{"compound": "cyclo[C(CH2CH)CH(O)CHCHCHCH]* + O* → cyclo[C(CHCH)CH(O)CHCHCHCH]* + OH* on Ru(10-11)", "method": "optB88-vdW//rev-vdW-DF2", "remark": "the same calculation in rev-vdW-DF2 missed its lab check", "ETS − EIS, with the reactants adsorbed separately as the initial state [eV]": 1.41}
{"compound": "step in which adsorbed CHCHC(O)CHCHC and adsorbed O react to give adsorbed CCHCHC(O)CHC and adsorbed OH on Mo(110)", "method": "optB88-vdW//rev-vdW-DF2", "remark": "the same calculation in rev-vdW-DF2 missed its lab check", "ETS − EIS, with the reactants adsorbed separately as the initial state [eV]": 1.61}